a-P0.8Mg0.2O2.2/1L MoS2 stack by r2SCAN meta-GGA (remark: a learned potential made the glass; this method failed its lab check) -> insulator density 2.020 g/cm³, optical dielectric constant of the insulator 2.019